First-principles data

When CaIn2S4 in P3m1 is calculated with r2SCAN meta-GGA, the ΔH_f is -1.22 eV atom⁻¹.
When Co₂Mn₂O₁₃W₃ in #35 is calculated with DFT (PBE), the magnetic moment is 0.20 Bohr magnetons per atom.
When Ca2AlSbO6 in Fm-3m is calculated with DFT (PBE), the magnetic moment is 0.00 Bohr magnetons per atom.
We ran r²SCAN+rVV10 on K2FeF4 in I4/mmm and found that its average volume per atom is 15.6 Å³/atom.
We ran r2SCAN meta-GGA on MnNi₄Th in #216 and found that its magnetic moment is 0.85 Bohr magnetons per atom.
When AgGeNaS₃ in #9 is calculated with HSEsol, the calculated lowest direct bandgap is 2.59 eV and the mass density is 3.57 g/cm3.
When CoFHO in #31 is calculated with a study of an altermagnet's splitting in HSE06 (with r²SCAN's k-mesh correction) (remark: from a coarse k-mesh), the average altermagnetic splitting ⟨ΔE⟩ from HSE06 is 0.027 eV.
When Ba₂BiGdO₆ in #148 is calculated with DFT (PBE), the mass density is 7.38 g/cm3, the decomposition energy ΔE_d (compound minus competing phases) is -76 meV per atom and the cohesive energy of the solid is 5.26 eV atom⁻¹.
We ran r2SCAN meta-GGA on Li4FeNiSi6 in P-3m1 (no spin) and found that its average volume per atom is 13.2 Å³/atom.
We ran r²SCAN+rVV10 on AlCaNi₂O₆ in #5 and found that its average volume per atom is 11.3 Å³/atom.
We ran DFT (PBEsol) on CsMn2Sb2 in I4/mmm and found that its largest atomic magnetic moment is 3.13 μB, its magnetic polarization J is 0.00 T, its Fermi-level spin polarization magnitude is 0.0 % and its energetic preference for ferromagnetism over the lowest-lying alternative ordering is -154 meV per magnetic atom.
We ran r²SCAN+rVV10 on CdO₃Po in #148 and found that its ΔH_f is -1.14 eV atom⁻¹.
We ran r2SCAN meta-GGA on Fe₂SiW in #225 and found that its magnetic moment is 0.00 Bohr magnetons per atom.
When AuCs₅P₂ in #194 is calculated with r²SCAN+rVV10, the calculated energy gap is 0.33 eV.
When NaMgN in P4/nmm is calculated with HSE06 hybrid DFT, the calculated energy gap is 1.87 eV.
When As₂Ba₂Hg in #139 is calculated with HSE06 hybrid DFT, the calculated energy gap is 0.54 eV.
When PbSO3 in P21/m is calculated with r²SCAN+rVV10, the ΔH_f is -1.45 eV atom⁻¹. In experiments on PbSO3 (phase not stated), the formation enthalpy is -669.9 kJ/mol (298 K).
We ran HSE06 hybrid DFT on F₆K₂Ti in #225 and found that its magnetic moment is 0.00 Bohr magnetons per atom.
We ran r²SCAN+rVV10 on BaRaS₄Si in #62 and found that its calculated energy gap is 3.51 eV.
When CaLaO₆V₂ in #2 is calculated with r²SCAN+U, the magnetic moment is 0.00 Bohr magnetons per atom.
We ran HSE06 hybrid DFT on K2GeSi in C2/c and found that its calculated lowest direct bandgap is 1.70 eV.
We ran r²SCAN+D4 on I₄La₂Te in #15 (treated as non-magnetic) and found that its average volume per atom is 38.1 Å³/atom.
We ran r²SCAN linear response on O₃ReSr in #167 and found that its magnon bandwidth from linear-response theory is 324 meV, its Curie-Weiss temperature from linear response is -1074 K and its magnon velocity from linear response is 114.7 km/s.
We ran r²SCAN+rVV10 on Gd2Te3 in R-3 and found that its magnetic moment is 1.40 Bohr magnetons per atom.